Simulation summary

| Formula | System | Theory | Remark | Result |
|---|---|---|---|---|
| CoSi₂(111) (bare, Si-Co-Si termination) | Br atom (in Br3Ti; bonded to Ti) of reacted TiBr4 (split into Br3Ti (on Co and Si) and Br (on Co and Si)), at a coverage of 0.91/nm² | PBEsol ΔSCF on r²SCAN+rVV10 geometries | its lab check passed, but had no case like this; other products may be lower | core-level Br 3d5/2 binding energy (from the Fermi level, calibrated to one measured line) 68.19 eV |
| amorphous HfO₂ with a surface OH density of 6.7 nm⁻² | Br atom (bonded to Si; accepting an H bond from O; one of 3 alike) of intact adsorbed SiBr4, at a coverage of 0.84/nm² | PBEsol ΔSCF on r²SCAN+rVV10 geometries | its lab check passed, but had no case like this; one small patch, and a learned potential made the glass; at best metastable, as a reacted form is lower | core-level Br 3d5/2 binding energy (from the vacuum level of the adsorbate-free surface, calibrated to one measured line) 73.04 eV |
| F-covered AlN(0001) (3 F per 4 topmost Al) | Br atom (bonded to Al of the surface; accepting an H bond from F) of reacted HBr (split into Br (on Al) and H (on F)), at a coverage of 1.00/nm² | PBEsol ΔSCF on r²SCAN+rVV10 geometries | its lab check passed, but had no case like this; the slab has an unscreened polarization field; the slab's own field lowers the top's lines by roughly 0.55 eV against the substrate's; other products may be lower | core-level Br 3d5/2 binding energy (from the vacuum level of the adsorbate-free surface, calibrated to one measured line) 75.86 eV |
| bare NiSi(010), in the setting Pnma, whose b is the shortest axis | Br atom (in Br3Ti; bonded to Ti, and to Si of the surface) of reacted TiBr4 (split into Br3Ti (on Ni and Si) and Br (on Si)), coverage 0.89 per nm² | RPBE ΔSCF on r²SCAN+rVV10 geometries | its lab check passed, but had no case like this; the thin slab distorts; the surface is metastable, as it has a lower form; other products may be lower | core-level Br 3d5/2 binding energy (from the Fermi level, calibrated to one measured line) 69.21 eV |
| Ir(111)-(2×2) with 0.25 ML of O in fcc sites | Br atom (bonded to Ir of the surface) of adsorbed atomic Br, at a coverage of 0.98/nm² | PBEsol ΔSCF on r²SCAN+rVV10 geometries | - | core-level Br 3d5/2 binding energy (from the Fermi level, calibrated to one measured line) 67.51 eV |
| (-111)-oriented monoclinic ZrO₂ after surface hydroxylation (4.5 × 10¹⁴ OH/cm² in bridging sites) | Br atom (in Br3Zr; bonded to Zr) of the adsorbed product of the step O-H* + ZrBr4 → O-ZrBr3* + HBr, at a coverage of 0.75/nm² | PBEsol ΔSCF on r²SCAN+rVV10 geometries | its lab check passed, but had no case like this; the product may have lower forms | core-level Br 3d5/2 binding energy (from the vacuum level of the adsorbate-free surface, calibrated to one measured line) 73.42 eV |